DFT results

Within PBE0-D4//rev-vdW-DF2, solid Fe(C9H14P)(C5H5) (C9H14P has SMILES CC(C)(C)[PH+]=C1C=CC=C1) (crystalline molecular solid of P212121 symmetry, 4 formula units per primitive unit cell) (remark: the same calculation in rev-vdW-DF2 missed its lab check on differences between like compounds; melting and decomposition are ignored; this method overstates metal-organics' vapor pressures, on average over tenfold) is found to have a log10 of the vapor pressure in Pa (25 °C) of 1.0, a log10 of the vapor pressure in Pa (50 °C) of 2.2, a log10 of the vapor pressure in Pa (100 °C) of 4.2, a log10 of the vapor pressure in Pa (150 °C) of 5.6 and a sublimation temperature at a vapor pressure of 1 Torr of 321 K. solid Co(C9H15O2)3 (C9H15O2 has SMILES CCCCC(C(C)=O)=C(C)[O-]) (molecular crystal, space group P-1, Z = 2 in the primitive cell) was studied in r²SCAN+rVV10//rev-vdW-DF2 (remark: the same calculation in rev-vdW-DF2 missed its lab check on differences between like compounds; melting and decomposition are ignored; a very soft mode may overstate the entropy and pressure), where its log10 of the vapor pressure in Pa (200 °C) equals -1.1 and its log10 of the vapor pressure in Pa (250 °C) equals 1.1. Within rev-vdW-DF2, solid Al2(NHtBu)2Cl4 (hypothetical molecular crystal isostructural with its gallium counterpart, space group P21/c, 2 formula units per primitive cell) (remark: this method missed its lab check on differences between like compounds; melting and decomposition are ignored; this method overstates metal-organics' vapor pressures, on average over tenfold; a very soft mode may overstate the entropy and pressure; this functional's sublimation energies depend on the pseudopotentials) is found to have a log10 of the vapor pressure in Pa (100 °C) of 0.3. solid C12H24B2O4 (SMILES CC1(C)OB(B2OC(C)(C)C(C)(C)O2)OC1(C)C) (molecular crystal in P21/c with Z = 2 in the primitive cell, ordered approximant of a disordered structure) was studied in r²SCAN-D4//rev-vdW-DF2 (remark: the same calculation in rev-vdW-DF2 missed its lab check on differences between like compounds; melting and decomposition are ignored; a very soft mode may overstate the entropy and pressure), where its log10 of the vapor pressure in Pa (25 °C) equals -0.1, its log10 of the vapor pressure in Pa (75 °C) equals 2.3, its log10 of the vapor pressure in Pa (125 °C) equals 4.0, its log10 of the vapor pressure in Pa (175 °C) equals 5.3 and its sublimation temperature at a vapor pressure of 1 Torr equals 345 K. Within r²SCAN-D4//rev-vdW-DF2, solid Mg(tmeda)(hfac)2 (molecular crystal, space group C2/c, Z = 2 in the primitive cell) (remark: the same calculation in rev-vdW-DF2 missed its lab check on differences between like compounds; melting and decomposition are ignored; this method overstates metal-organics' vapor pressures, on average over tenfold) is found to have a log10 of the vapor pressure in Pa (25 °C) of -0.5, a log10 of the vapor pressure in Pa (50 °C) of 1.0, a log10 of the vapor pressure in Pa (100 °C) of 3.4, a log10 of the vapor pressure in Pa (150 °C) of 5.2 and a sublimation temperature at a vapor pressure of 1 Torr of 345 K. Within r²SCAN+rVV10//rev-vdW-DF2, solid Ca(C9H10BN6)2 (C9H10BN6 has SMILES c1cnn([BH-](n2cccn2)n2cccn2)c1) (molecular crystal, space group P21/c, 4 formula units per primitive cell, hypothetical packing copied from the Sr analogue) (remark: the same calculation in rev-vdW-DF2 missed its lab check on differences between like compounds; melting and decomposition are ignored) is found to have a log10 of the vapor pressure in Pa (25 °C) of -8.8, a log10 of the vapor pressure in Pa (125 °C) of -1.7, a log10 of the vapor pressure in Pa (175 °C) of 0.6, a log10 of the vapor pressure in Pa (225 °C) of 2.5 and a sublimation temperature at a vapor pressure of 1 Torr of 488 K. solid K4(OSiMe3)4 (molecular crystal, space group F-43c, Z = 2 in the primitive cell) was studied in PBE0-D4//rev-vdW-DF2 (remark: the same calculation in rev-vdW-DF2 missed its lab check on differences between like compounds; melting and decomposition are ignored; this method overstates metal-organics' vapor pressures, on average over tenfold), where its log10 of the vapor pressure in Pa (25 °C) equals -9.4, its log10 of the vapor pressure in Pa (175 °C) equals 1.0, its log10 of the vapor pressure in Pa (225 °C) equals 3.0, its log10 of the vapor pressure in Pa (275 °C) equals 4.7 and its sublimation temperature at a vapor pressure of 1 Torr equals 475 K.